DFT results

- Ca2MgO3 in Immm: DFT (r2SCAN) average volume of calcium atoms by Bader partitioning 11.1 Å3, average volume of magnesium atoms by Bader partitioning 5.2 Å3, average volume of oxygen atoms by Bader partitioning 15.6 Å3
- garnet-type calcium scandium germanate: r²SCAN shifted to the HSE06 gap photon energy at which the direct absorption coefficient reaches 10 μm⁻¹ 6.95 eV, linear absorption coefficient (direct transitions, 589 nm) 0.00 per μm, ideal solar cell efficiency for a 0.5 μm thick absorber with direct absorption only 0.0 %
- Ca3CdBr8 in R-3m: r²SCAN+rVV10 average volume of calcium atoms by Bader partitioning 13.5 Å3, average volume of cadmium atoms by Bader partitioning 17.8 Å3, average volume of bromine atoms by Bader partitioning 39.2 Å3
- Sr2CrMoO6 in C2/m: r²SCAN+U ⟨μ_spin(Cr)⟩ including induced moments 3 μB, ⟨μ_spin(Mo)⟩ including induced moments 1 μB
- C10H7NO2 in P-1: hybrid DFT (HSE06) theoretical minimum direct energy gap 2.57 eV, theoretical band gap with SOC 2.37 eV
- BaZn2SnBi in P4/nmm: r²SCAN+rVV10 volume 26.6 Å³/atom
- Na2MnGeO4 in Pc: r²SCAN+U first-order pressure coefficient of the electronic gap 5.5 meV/GPa, theoretical slope of E_g versus the natural logarithm of volume -0.40 eV, theoretical derivative of the smallest direct gap with respect to ln V -0.40 eV, log-log slope of magnetic moment versus volume 0.02, bulk modulus (K) 72.7 GPa
- HfV3O9 in Cc: r²SCAN+U elastic modulus c46 0.7 GPa
- Sr8ON4 in F-43m: r²SCAN+rVV10 first-order pressure coefficient of the electronic gap -22.8 meV/GPa, theoretical slope of E_g versus the natural logarithm of volume 1.06 eV, theoretical derivative of the smallest direct gap with respect to ln V -0.08 eV, bulk modulus (K) 46.5 GPa
- Hf2TiAlC in P4/mmm: DFT (r2SCAN) absolute value of the spin moment μ_S at the Ti site (SOC included) 0.25 μB
- RbLiPbF6 in P-31c: r²SCAN shifted to the HSE06 gap n_⊥c (λ = 589 nm) 1.47, n_c(589 nm) 1.45
- MgIrGa in I212121: DFT (r2SCAN) average partial charge on magnesium by Bader partitioning 1.61 e, average partial charge on iridium by Bader partitioning -1.74 e, average partial charge on gallium by Bader partitioning 0.12 e